Crystal; Case; Method; Remark; Highest harmonic frequency from a partial Hessian of the defect atoms only [cm⁻¹]; Mean QTAIM charge of those O atoms [e]
one added water molecule (whole or as two hydroxyls) in amorphous InGaZnO4; charge 0, as two hydroxyls, with O bonded to Zn at 2.01 Å, Zn at 2.06 Å, In at 2.20 Å, and O bonded to Ga at 2.02 Å, In at 2.12 Å; r2SCAN; a learned potential made the glass; 3806; -1.27